Calculated properties

When CsGaSb2 (Pna21) is calculated with r2SCAN+rVV10, the mass per unit volume is 4.95 g/cm3, the formation energy ΔE_cp relative to the most competing phases is -9 meV atom⁻¹ and the crystal binding energy relative to isolated atoms is 2.80 eV/atom. When BeSiB2P4 (I-4, tetragonal) is calculated with r2SCAN, the mass per unit volume is 2.71 g/cm3, the formation energy ΔE_cp relative to the most competing phases is 84 meV atom⁻¹ and the crystal binding energy relative to isolated atoms is 4.68 eV/atom. When Li2HfWN4 (Pc, monoclinic) is calculated with r2SCAN, the mass per unit volume is 7.42 g/cm3, the formation energy ΔE_cp relative to the most competing phases is 9 meV atom⁻¹ and the crystal binding energy relative to isolated atoms is 5.72 eV/atom. When HfRuP8 (P-31c, trigonal) is calculated with r2SCAN, the mass per unit volume is 5.26 g/cm3, the formation energy ΔE_cp relative to the most competing phases is 80 meV atom⁻¹, the crystal binding energy relative to isolated atoms is 4.48 eV/atom and the density of states at the Fermi level is 0.30 per eV per atom. We ran r2SCAN on Ag2GaBSe4 (I-4, tetragonal) and found that its mass per unit volume is 5.79 g/cm3, its formation energy ΔE_cp relative to the most competing phases is 29 meV atom⁻¹ and its crystal binding energy relative to isolated atoms is 3.44 eV/atom. When Ca3AsSe (P3m1, trigonal) is calculated with r2SCAN, the mass per unit volume is 2.76 g/cm3, the formation energy ΔE_cp relative to the most competing phases is 161 meV atom⁻¹, the crystal binding energy relative to isolated atoms is 3.80 eV/atom and the density of states at the Fermi level is 0.29 per eV per atom. We ran r2SCAN on Cs8Zn3BeTi4O16 (Pm, monoclinic) and found that its mass per unit volume is 4.55 g/cm3, its formation energy ΔE_cp relative to the most competing phases is 21 meV atom⁻¹ and its crystal binding energy relative to isolated atoms is 4.87 eV/atom. When NaCa2C6S2 (R3m, rhombohedral) is calculated with r2SCAN, the mass per unit volume is 2.20 g/cm3, the formation energy ΔE_cp relative to the most competing phases is 76 meV atom⁻¹, the crystal binding energy relative to isolated atoms is 5.99 eV/atom and the density of states at the Fermi level is 0.15 per eV per atom. When ZrTe2Br5 (C2/m, monoclinic) is calculated with r2SCAN+rVV10, the mass per unit volume is 4.54 g/cm3, the formation energy ΔE_cp relative to the most competing phases is 3 meV atom⁻¹ and the crystal binding energy relative to isolated atoms is 3.35 eV/atom. When Co6AlGe (P4/mmm, tetragonal) is calculated with r2SCAN, the mass per unit volume is 8.32 g/cm3, the formation energy ΔE_cp relative to the most competing phases is 27 meV atom⁻¹, the crystal binding energy relative to isolated atoms is 4.61 eV/atom and the density of states at the Fermi level is 0.39 per eV per atom. When Cu2HgO2 (P41212, tetragonal) is calculated with r2SCAN+U, the mass per unit volume is 8.64 g/cm3 and the formation energy ΔE_cp relative to the most competing phases is 128 meV atom⁻¹. When Ca2CuZn2P3 (P63/mmc, hexagonal) is calculated with r2SCAN, the mass per unit volume is 4.08 g/cm3, the formation energy ΔE_cp relative to the most competing phases is -1 meV atom⁻¹ and the crystal binding energy relative to isolated atoms is 3.56 eV/atom.